First-principles data

Within PET-OMat-S (machine-learned potential), Ru2PtNi (space group P3m1, trigonal) is found to have a shear modulus (Hill average) of 97.72 GPa, a Young's modulus (Hill average) of 259.2 GPa, an elastic constant C11 of 413.4 GPa, an elastic constant C12 of 178.1 GPa, an elastic constant C13 of 159.1 GPa and an elastic constant C33 of 421.8 GPa. MnFePtCo9 (space group P3m1) was studied in PET-OMat-S (machine-learned potential), where its shear modulus (Hill average) equals 78.48 GPa, its Young's modulus (Hill average) equals 200.2 GPa, its elastic constant C11 equals 286.4 GPa, its elastic constant C12 equals 92.18 GPa, its elastic constant C13 equals 67.09 GPa and its elastic constant C33 equals 310.4 GPa. LuBiAl2O6 (space group Fm-3m, cubic) was studied in PBEsol, where its shear modulus (Hill average) equals 136.3 GPa, its Young's modulus (Hill average) equals 337.1 GPa, its elastic constant C11 equals 377.9 GPa, its elastic constant C12 equals 130.6 GPa and its elastic constant C44 equals 145.6 GPa. Within SevenNet-l3i5+D3(BJ) (machine-learned potential), Hf3TiS8 (space group P2/m, monoclinic) is found to have a shear modulus (Hill average) of 30.62 GPa, a Young's modulus (Hill average) of 75.02 GPa and a Poisson's ratio (Hill average) of 0.225. Sc6GaC2Bi (space group P4/mmm, tetragonal) was studied in PET-MAD-S 1.6 (machine-learned potential), where its shear modulus (Hill average) equals 71.77 GPa, its Young's modulus (Hill average) equals 172.8 GPa, its elastic constant C11 equals 206.7 GPa, its elastic constant C12 equals 43.91 GPa, its elastic constant C13 equals 40.72 GPa and its elastic constant C33 equals 211.6 GPa. Within SevenNet-l3i5 (machine-learned potential), Cu2As2O7 (space group C2, monoclinic) (remark: not the ground state) is found to have a shear modulus (Hill average) of 26.32 GPa and a Young's modulus (Hill average) of 68.25 GPa. Within SevenNet-l3i5+D3(BJ) (machine-learned potential), Cd2SnGeO6 (space group R3, rhombohedral) (in the Zn2SnGeO6 lattice) is found to have a shear modulus (Hill average) of 66.22 GPa, a Young's modulus (Hill average) of 182.8 GPa, an elastic constant C11 of 402.8 GPa, an elastic constant C12 of 268.6 GPa, an elastic constant C13 of 189.3 GPa and an elastic constant C33 of 278.0 GPa. MnFe2Co (space group Pmmm, orthorhombic) was studied in MACE-MPA-0 (machine-learned potential), where its shear modulus (Hill average) equals 83.23 GPa, its Young's modulus (Hill average) equals 213.7 GPa, its Poisson's ratio (Hill average) equals 0.284, its longitudinal speed of sound in a polycrystal equals 5.849 km/s, its transverse speed of sound in a polycrystal equals 3.214 km/s and its elastic Debye temperature equals 470.9 K.